Computed values

cubic Cs3Sb, uniaxial strain ε = -1.2% along [110]; DFT-PBEsol (remark: doubtful); directional harmonic mean hole mass ⟨1/m_h*⟩⁻¹: 0.616 m₀
LaPb2TaO6 [P4/mmm], at 12 GPa; DFT-PBE; volume: 15 Å³/atom
monoclinic SiGe [C2/c]; DFT-PBEsol; average DOS within approximately ±0.2 eV of the Fermi level: 0.162 states/eV per atom
monoclinic Zn2SSe [Cm]; DFT (LDA); volume: 21 Å³/atom